Crystal	Symmetry	System	Method	Shear modulus [GPa]	Young's modulus [GPa]
hexagonal Zr6AlTe2	P-62m, #189	-	DFT-PBEsol	45	119
monoclinic Sc3Te2Se2	C2/m, #12	-	DFT-r2SCAN	36	88
orthorhombic ErNiAl4	Cmcm, #63	-	DFT-r2SCAN	67	165
Au3HfTe4	C2/m	-	DFT-r2SCAN	9	24
monoclinic La6Rh3Ir	P21/m, #11	-	r2SCAN+rVV10	14	38
tetragonal Ba3Fe2O6	I4/mmm, #139	-	DFT-r2SCAN	48	125
Nb2Te2Se	P21/m	-	r2SCAN+rVV10	22	55
L12 TiZn3	Pm-3m, #221	treated as non-magnetic	DFT-r2SCAN	36.1	97.8
monoclinic Ba2GeP2	P21/c, #14	-	r2SCAN+rVV10	26	65
orthorhombic Hf4GaN2	Cmcm, #63	-	DFT-r2SCAN	103	263
monoclinic Sc3ZrO	Cm, #8	-	DFT-r2SCAN	49	124
monoclinic Mn16Rh15AgSi16	Cm, #8	-	DFT-PBEsol	73	191
rhombohedral Hg2NiTeO6	R-3, #148	-	DFT-r2SCAN	63	167
monoclinic LaCu6	-	-	DFT-r2SCAN	30	82
tetragonal Mg2CdSe3	I-4m2, #119	-	r2SCAN+rVV10	16	44
Ca4Ru6O19	I23	-	DFT-r2SCAN	37	100